Simulation summary

r2SCAN-D4//rev-vdW-DF2 predicts that the solid form of Ti(C12H23P)2Cl4 containing the C12H23P moiety (SMILES C1CCC(PC2CCCCC2)CC1) (molecular crystal, space group P21/c, 2 formula units per primitive cell) (remark: the same calculation in rev-vdW-DF2 missed its lab check on differences between like compounds; melting and decomposition are ignored; this method overstates metal-organics' vapor pressures, on average over tenfold) has a log₁₀(P_sat/Pa) at 25 °C of -10.2, a log₁₀(P_sat/Pa) at 275 °C of 3.8, a log₁₀(P_sat/Pa) at 325 °C of 5.1, a log₁₀(P_sat/Pa) at 375 °C of 6.3 and a sublimation temperature at 1 Torr vapor pressure of 498 K.
PBE0-D4//rev-vdW-DF2 gives solid Fe(C6H4N)(C5H5) (C6H4N has SMILES [N-]=C=C1C=CC=C1) (molecular crystal, space group P212121, 4 formula units per primitive cell) (remark: the same calculation in rev-vdW-DF2 missed its lab check on differences between like compounds; melting and decomposition are ignored; this method overstates metal-organics' vapor pressures, on average over tenfold) a log₁₀(P_sat/Pa) at 25 °C of 0.2, a log₁₀(P_sat/Pa) at 50 °C of 1.4, a log₁₀(P_sat/Pa) at 100 °C of 3.3, a log₁₀(P_sat/Pa) at 150 °C of 4.7 and a sublimation temperature at 1 Torr vapor pressure of 341 K.